First-principles data

r²SCAN-D4//ωB97X-D3(BJ) gives the gas-phase dissociation BMe2(Me-amd) → BMe2 + Me-amd (Me-amd: N,N'-dimethylacetamidinato) (remark: not checked against measurements) an energy required to break the bond at T = 0 K of 4.76 eV.

ωB97M-V//ωB97X-D3(BJ) predicts that the gas-phase dissociation La(vinyl)3 → La(vinyl)2 + C2H3 (remark: not checked against measurements) has an energy required to break the bond at T = 0 K of 3.46 eV.

B2GP-PLYP-D3(BJ)//ωB97X-D3(BJ) predicts that the gas-phase dissociation CrO2H(NMe2) → Cr(O)H(NMe2) + O (remark: not checked against measurements; the double hybrid and the other functionals disagree; spin-contaminated) has an energy required to break the bond at T = 0 K of 6.81 eV.

ωB97M-V//ωB97X-D3(BJ) predicts that the gas-phase dissociation LaCl2(OEt) → LaCl(OEt) + Cl (remark: not checked against measurements) has an energy required to break the bond at T = 0 K of 5.39 eV.